First-principles data

[HSE06 on r2SCAN geometries] non-crystalline InGaZnO₄ formed by cooling at 270 kelvin per picosecond, Zn atom (bonded to 3 O; to 4 O without the defect; 3.75 Å from the defect) at an O vacancy (charge 0; the missing O was bonded to 1 In, 1 Ga and 1 Zn; nearest metals Zn at 1.3 Å, Ga at 2.0 Å, In at 2.4 Å, Ga at 3.2 Å and Ga at 3.5 Å) (remark: such values missed their lab check; a learned potential made the glass): ⁶⁷Zn quadrupole coupling constant (C_Q) = 43.4 MHz